We ran r2SCAN meta-GGA on SrAu2S2 (space group I41/amd) and found that its magnetization M is 0.00 μB/atom.